Simulation summary

transition-state theory on HSE06-D3(BJ)//r2SCAN+rVV10 gives the reaction [C6H6N]* + Hf(MeCp)2Me(OMe) → Me* + [C6H6N]Hf(MeCp)2(OMe) (Hf(MeCp)2Me(OMe) = methoxo(methyl)bis(methylcyclopentadienyl)hafnium) at a full inhibitor layer of aniline (bound by aniline + OH* → C6H6N* + H2O; 4.2 per nm²), less one molecule per cell, on a-HfO₂ with a surface OH coverage of 6.7 per nm² (1.19 nm² slab cell, gas phase at 10 Pa) (remark: not checked against measurements; one patch of a glass that a learned potential made; with estimated vibrations) a common logarithm of the forward reaction rate coefficient (per second, from the adsorbed state) at 250 °C of -12.7.

transition-state theory on optB88-vdW//r2SCAN+rVV10 gives the reaction O-H* + RuCp2 → O-Ru(C5H5)* + CpH (RuCp2 = bis(cyclopentadienyl)ruthenium) at a full inhibitor layer of trimethoxy(propyl)silane (bound by Si(nPr)(OMe)3 + H* → SiC5H13O2* + CH4O; 2.8 per nm²) on a-SiO₂ with a surface OH coverage of 4.1 per nm² (1.45 nm² slab cell, gas phase at 10 Pa) (remark: not checked against measurements; from a constrained structure, not a true saddle; one patch of a glass that a learned potential made; the slab has a lower form; with estimated vibrations) a common logarithm of the forward reaction rate coefficient (per second, from the adsorbed state) at 250 °C of -41.1.

transition-state theory on optB88-vdW//r2SCAN+rVV10 gives the reaction [C4H9S]* + HfCp(NMe2)3 → NMe2* + [C4H9S]Hf(C5H5)(NMe2)2 (HfCp(NMe2)3 = (cyclopentadienyl)tris(dimethylamido)hafnium) at a full inhibitor layer of butanethiol (bound by BuSH → C4H9S* + ½ H2; 6.1 per nm²) on Cu(111) (clean surface) (1.48 nm² slab cell, gas phase at 10 Pa) (remark: not checked against measurements; a structure isn't fully relaxed; a surface atom is drawn up, over an unknown barrier; an inhibitor lifts off the surface, over an unknown barrier; from a constrained structure, not a true saddle; with estimated vibrations) a common logarithm of the forward reaction rate coefficient (per second, from the adsorbed state) at 250 °C of -15.7.

transition-state theory on optB88-vdW//r2SCAN+rVV10 gives the reaction MoO2Cl2 → MoO2Cl2* (between the inhibitors) at a full inhibitor layer of ethanol (bound by EtOH → C2H5O* + ½ H2; 5.7 per nm²), less one molecule per cell, on Ru(0001) (clean surface) (1.57 nm² slab cell, gas phase at 10 Pa) (remark: not checked against measurements; from a constrained structure, not a true saddle; the adsorbed precursor is ionized, so this holds only at about one per cell; the inhibitors move aside, over an unknown barrier; the top may be a constrained point on the way into the layer; with estimated vibrations) a common logarithm of the forward reaction rate coefficient (per second, from the adsorbed state) at 400 °C of 12.2.

transition-state theory on optB88-vdW//r2SCAN+rVV10 predicts that the reaction Ru(tmm)(CO)3 → Ru(tmm)(CO)2* + CO (Ru(tmm)(CO)3 = tricarbonyl(trimethylenemethane)ruthenium) at a full inhibitor layer of aniline (bound by aniline + OH* → C6H6N* + H2O; 4.5 per nm²), less one molecule per cell, on amorphous Al2O3 with 7.2 OH per nm² (1.11 nm² cell, gas at 10 Pa) (remark: not checked against measurements; from a constrained structure, not a true saddle; one patch of a glass that a learned potential made; the slab has a lower form; with estimated vibrations) has a common logarithm of the forward reaction rate coefficient (per second, from the adsorbed state) at 250 °C of -19.6.

transition-state theory on optB88-vdW//r2SCAN+rVV10 predicts that the reaction SiMe3Cl → SiC3H9* + Cl* (SiMe3Cl = chlorotrimethylsilane) on W(110) (clean surface) (1.13 nm² slab cell, gas phase at 10 Pa) (remark: r2SCAN+rVV10 missed its lab check on sticking probabilities; with estimated vibrations) has a common logarithm of the forward reaction rate coefficient (per second, from the adsorbed state) at 250 °C of 6.6.

transition-state theory on HSE06-D3(BJ)//r2SCAN+rVV10 gives the reaction [C11H19O2]* + Hf(NMe2)4 → NMe2* + [C11H19O2]Hf(NMe2)3 (Hf(NMe2)4 = tetrakis(dimethylamido)hafnium) at a full inhibitor layer of 2,2,6,6-tetramethyl-3,5-heptanedione (enol) (bound by Hthd + NH2* → C11H19O2* + NH3; 1.7 per nm²), less one molecule per cell, on amorphous Si3N4 with 4.3 NH2 and 4.3 NH per nm² (1.16 nm² cell, gas at 10 Pa) (remark: not checked against measurements; from a constrained structure, not a true saddle; its edge-sharing tetrahedra may be unusually reactive; one patch of a glass that a learned potential made; other bonds change too; the reference layer relaxed to a lower form; the slab has a lower form; with estimated vibrations) a common logarithm of the forward reaction rate coefficient (per second, from the adsorbed state) at 250 °C of -45.6.

transition-state theory on optB88-vdW//r2SCAN+rVV10 predicts that the reaction [C4H9S]* + Hf(NMe2)4 → NMe2* + [C4H9S]Hf(NMe2)3 (Hf(NMe2)4 = tetrakis(dimethylamido)hafnium) at a full inhibitor layer of butanethiol (bound by BuSH + OH* → C4H9S* + H2O; 5.7 per nm²), less one molecule per cell, on w-CoO(0001) with a bridging OH density of 5.7 × 10¹⁴ cm⁻² (Co native oxide model) (1.40 nm² slab cell, gas phase at 10 Pa) (remark: not checked against measurements; from a constrained structure, not a true saddle; this method nearly closes the oxide's gap; with estimated vibrations) has a common logarithm of the forward reaction rate coefficient (per second, from the adsorbed state) at 250 °C of -37.0.

transition-state theory on ωB97M-V//r2SCAN+rVV10 gives the reaction Si(nPr)(OMe)3 → Si(nPr)(OMe)2* + OMe* (opening one of the surface's Si-Si bonds; Si(nPr)(OMe)3 = trimethoxy(propyl)silane) on Si(100)-(2×1):H with one H per dimer atom (1.18 nm² slab cell, gas phase at 10 Pa) (remark: r2SCAN+rVV10 missed its lab check on sticking probabilities; with estimated vibrations) a common logarithm of the forward reaction rate coefficient (per second, from the adsorbed state) at 250 °C of -6.6.

transition-state theory on optB88-vdW//r2SCAN+rVV10 gives the reaction aniline → NHPh* + H* (by N-H scission) on La₂O₃(0001) (hexagonal, hydroxylated, 10.0 OH/nm²) (1.20 nm² slab cell, gas phase at 10 Pa) (remark: r2SCAN+rVV10 missed its lab check on sticking probabilities; includes a rearrangement of the surface; the slab has a lower form; the surface has many forms, and lower ones may exist; with estimated vibrations) a common logarithm of the forward reaction rate coefficient (per second, from the adsorbed state) at 250 °C of 9.8.

transition-state theory on HSE06-D3(BJ)//r2SCAN+rVV10 gives the reaction O-[C3H9Si]* + HfCl4 → O-HfCl3* + [C3H9Si]Cl at a full inhibitor layer of (dimethylamino)trimethylsilane (bound by SiMe3(NMe2) + H* → SiC3H9* + C2H7N; 3.4 per nm²), less one molecule per cell, on a-InGaZnO₄ with a surface OH coverage of 6.9 per nm² (1.16 nm² slab cell, gas phase at 10 Pa) (remark: not checked against measurements; one patch of a glass that a learned potential made; the slab has a lower form; with estimated vibrations) a common logarithm of the forward reaction rate coefficient (per second, from the adsorbed state) at 250 °C of 0.6.

transition-state theory on optB88-vdW//r2SCAN+rVV10 predicts that the reaction BuCN → C5H8N* + H* (by C-H scission, with the H going to the surface's N; BuCN = pentanenitrile) on clean TiN(100) surface (1.16 nm² slab cell, gas phase at 10 Pa) (remark: r2SCAN+rVV10 missed its lab check on sticking probabilities; with estimated vibrations) has a common logarithm of the forward reaction rate coefficient (per second, from the adsorbed state) at 250 °C of 2.0.